First-principles data

With rev-vdW-DF2, we obtain for orthorhombic TiMoSe$_{4}$ (Cmm2) a mean atomic volume of 21.1 Å3/atom.
With r2SCAN+D3(BJ), we obtain for orthorhombic F (Fmmm) (P = 6 GPa) a conduction-band effective mass of 1.11 m0.
With DD-RSH-CAM, we obtain for trigonal Ga$_{3}$Se$_{2}$S (P3m1) ((0001) biaxial strain, ε = +0.75%) (remark: doubtful: the cell may not be fully relaxed) a calculated E$_{gap}$ of 1.92 eV.
Calculations on rhombohedral Ti$_{3}$MoCo$_{4}$ (R$\bar{3}$m) with EAM (force field) (remark: without LO-TO splitting) yield a highest phonon wavenumber at q = 0 (without LO–TO splitting) of 279 cm^-1.